{"formula": "Ru(0001) (clean surface)", "case": "reaction C3H4F3S* → C3H4F3* + S* at a full inhibitor layer of CF3C2H4SH (bound by CF3C2H4SH → C3H4SF3* + ½ H2; 5.7 per nm²), 1.57 nm² cell", "xc": "r2SCAN+rVV10", "Bader charge of the reacting Ru atom at the transition state [e]": 0.12, "Bader charge of the reacting C atom at the transition state [e]": -0.14, "Bader charge of the reacting S atom at the transition state [e]": -0.43}
{"formula": "model Ru native oxide: disordered RuO2 overlayer on Ru(0001), 3.8 OH per nm²", "case": "reaction Ru(EtCp)2 → C14H17Ru* + H* (by C-H scission; Ru(EtCp)2 = bis(ethylcyclopentadienyl)ruthenium) at a full inhibitor layer of butylphosphonic acid (bound by BuPO3H2 + OH* → PC4H10O3* + H2O; 3.8 per nm²), 1.57 nm² cell", "xc": "r2SCAN+rVV10", "remark": "one patch of a glass that a learned potential made", "Bader charge of the reacting Ru atom at the transition state [e]": 1.45, "Bader charge of the reacting O atom at the transition state [e]": -0.98, "Bader charge of the reacting C atom at the transition state [e]": -0.20, "Bader charge of the reacting H atom at the transition state [e]": 0.30}